Simulation summary

r²SCAN on HSE06 geometries predicts that B on Si's site next to interstitial H in HfSiO4 (I41/amd) (charge +1, spin 1/2, about C1 symmetry, nucleus: O with 1 B at 1.55 Å and 2 Hf at 2.33 to 2.46 Å, with the most spin) (remark: in a test radical the isotropic part was over 25% off the all-electron value) has an isotropic ¹⁷O hyperfine coupling a of -94.2 MHz and an axial ¹⁷O hyperfine coupling b (A∥ = a + 2b) of -112 MHz.
r²SCAN on HSE06 geometries predicts that Mg on Hf's site next to Y on Hf's site in monoclinic HfO2 (P21/c) (charge 0, spin 1/2, about C1 symmetry, nucleus: O with 1 O at 1.32 Å, 1 Hf at 2.26 Å and 1 Y at 2.39 Å, 1.32 Å from the atom with the most spin) (remark: in a test radical the isotropic part was over 25% off the all-electron value) has an isotropic ¹⁷O hyperfine coupling a of -55.9 MHz and an axial ¹⁷O hyperfine coupling b (A∥ = a + 2b) of -66.3 MHz.
r²SCAN on HSE06 geometries predicts that the Al–Si complex (Al_Ge–Si_Ge) in rutile germania (#136) (charge 0, spin 1/2, about Cs symmetry, nucleus: O with 1 Si at 1.78 Å and 2 Ge at 1.90 to 1.95 Å, 2.54 Å from the atom with the most spin, mean of 2 alike) (remark: in a test radical the isotropic part was over 25% off the all-electron value) has an isotropic ¹⁷O hyperfine coupling a of -4.94 MHz and an axial ¹⁷O hyperfine coupling b (A∥ = a + 2b) of -7.24 MHz.
DD-PBE0 on HSE06 geometries gives In replacing Zr (In_Zr) in monoclinic zirconium dioxide (#14) (charge +1, spin 1, about C1 symmetry, nucleus: O with 1 In at 2.08 Å and 2 Zr at 2.08 to 2.12 Å, 2.78 Å from the atom with the most spin) (remark: a lower, rearranged state exists) an isotropic ¹⁷O hyperfine coupling a of -5.76 MHz, an axial ¹⁷O hyperfine coupling b (A∥ = a + 2b) of 3.18 MHz, a quadrupole coupling eQVzz/h of ¹⁷O of -2.74 MHz and a net spin on the atom (in its Voronoi cell) of 0.070 electrons.